Calculated properties

LAK on r2SCAN geometries run on a-InGaZnO4, O atom (bonded to 2 In and 2 Zn; 3.10 Å from the defect) at interstitial H (charge -1; as H on metal; nearest metals Zn at 1.6 Å, Zn at 1.7 Å, Zn at 3.0 Å, Ga at 3.1 Å and Zn at 3.2 Å) (remark: such values missed their lab check; a learned potential made the glass; usually not the lowest form at this charge) finished: quadrupole coupling C_Q of ¹⁷O = -3.04 MHz